[r2SCAN meta-GGA] InCu2Hf (110) in #225, 4.5 Å thin film: density of states within about 0.2 eV of the Fermi energy = 0.690 states/eV per atom
[EV93] CrCdTlCl6 (11-20) in #149, 13.0 Å thin film: maximum atom-resolved spin moment = 2.898 μB
[PET-OMAD-S (machine-learned potential)] Mg4SbAsN in #63: volume = 18 Å3/atom
[HSE06 hybrid DFT] Hg2SnCs2Te4 (100) in #12, 8.1 Å thin film: calculated smallest valence-to-conduction band gap at the same k-point = 2.071 eV
[PET-OMAD-S (machine-learned potential)] ordered Pt5Zn0.5Hg0.5Al2 in #71: formation energy from the elements = -0.7 eV per atom
[HSE06 hybrid DFT] pyrochlore-type Zr2La2O7, Br_O (next to 4 La), 1 out of 28: unit-cell parameter a = 10.96 angstrom, average distance from the dopant site to its 4 nearest neighbors = 2.794 angstrom, ΔV_atom/V_atom = 5.064 %
[DFT (PBEsol)] La2SnO, (001) film, about 9 Å thick (on the ordered crystal's own axes): work function = 3.2 eV
[HSE06 hybrid DFT] Zr3GeO8 in I-42m, Cu substituting for Zr (4-fold site), 1 in 12: substitution energy E_sub = 12.4 eV
[DFT (PBEsol)] Ba4Sc3O10 in I4/mmm, neutral O vacancy (site 2 of 4), 34-atom cell, from the pure elements: E_f = -0.2 eV
[r2SCAN meta-GGA] TlHf2C MAX phase, N_C, 1 out of 8: unit-cell parameter a = 3.324 angstrom, lattice constant c = 14.68 angstrom, average distance from the dopant site to its 6 nearest neighbors = 2.258 angstrom, ΔV_atom/V_atom = -0.669 %
[HISS+SOC] BiCdBaF in #129: average electron effective mass = 0.21 m₀
[r2SCAN+D3(BJ)] Ag3Au in #12: density of states within about 0.2 eV of the Fermi energy = 0.231 states/eV per atom, avg. Fermi velocity v_F = 13.05 10⁵ m/s
[r2SCAN+D3(BJ)] SnAu2BaS4 in #20, Bi_Sn, 1 out of 4: substitution energy E_sub = 1.4 eV
[MACE-MPA-0 (machine-learned potential)] PdIrBaO6 in #149: volume = 16 Å3/atom
[r2SCAN meta-GGA] Cu6Mg6Ca in #191, V_Mg^0 (12-fold site), 39-atom supercell, referenced to the pure elements (remark: doubtful): E_f = 0.1 eV
[r2SCAN meta-GGA] SrRhAuGa2 in P4/nmm, neutral Rh-on-Au antisite, 30-atom cell: density of states within about 0.4 eV of the Fermi energy = 0.387 states/eV per atom
[HSE06 hybrid DFT] In4CuNi, (101) surface slab, t_film ≈ 7 Å, surface ∥ parent {111}_cubic: work function = 4.1 eV
[HSE06 hybrid DFT] Tl2TeCl2Br4 in #12: unit-cell parameter a = 12.96 angstrom, lattice constant b = 7.642 angstrom, lattice constant c = 7.733 angstrom, crystal density = 4.976 g/cm³, average nearest-neighbour interatomic distance = 2.788 angstrom, lattice parameter β (conventional cell) = 126.1 degrees
[vdW-DF3-opt1] Sn2AlLa9 in #123, Pb_Sn, 1 out of 4: density of states within about 0.4 eV of the Fermi energy = 1.252 states/eV per atom
[DFT (PBEsol)] Zn3SbI3 in #6, Zn_Sb^0, simulation box of 28 atoms: mean outward displacement of first-shell atoms from the defect site = -0.413 angstrom, maximum host-atom displacement = 2.296 angstrom
[rev-vdW-DF2] Al8Cu2IrRu in #89, V_Ir^0, simulation box of 48 atoms: density of states within about 0.4 eV of the Fermi energy = 0.422 states/eV per atom
[PBEsol+SOC] CrCs2F6 in #225: maximum atom-resolved spin moment = 1.886 μB, maximum absolute site-resolved orbital moment m_orb = 0.304 μB
[r2SCAN meta-GGA] Y2Co2Ga in P4/mbm: density of states within about 0.4 eV of the Fermi energy = 0.789 states/eV per atom, electron spin polarization in an energy window around E_F = -33.81 %, maximum atom-resolved spin moment = 1.416 μB
[SCAN+rVV10] CrWCN in P3m1, (11-20) surface, 8.4 Å film: density of states within about 0.2 eV of the Fermi energy = 0.351 states/eV per atom